Calculated properties

When Cr2O6Ta (P-31m, No. 162) is calculated with r2SCAN+U, the volume is 10.1 Å3/atom. We ran r2SCAN+rVV10 on HSO3F (P212121) and found that its E_above_hull is 0.0 meV/atom, its cohesive energy of the solid is 3.90 eV/atom and its D_calc is 2.34 g/cc.